The band of the Si-O stretch of OH bonded to Si (mixed with the motion of the slab's own bonds; the lower in wavenumber of 2 such; 2 modes per cell) at the reacting site after the step O-H* + SiH3(NiPr2) → O-SiH3* + HNiPr2 on amorphous SiO<sub>2</sub> surface carrying 4.1 × 10¹⁴ OH/cm² (1.5 nm² surface cell) was studied in r²SCAN+rVV10 (remark: such values missed their lab check in r2SCAN+rVV10; one small patch, and a learned potential made the glass; the product may have lower forms), where its ω<sub>harm</sub> (intensity-weighted mean) equals 949 1/cm and its harmonic frequency of the deuterated isotopologue (D replacing H) equals 936 1/cm.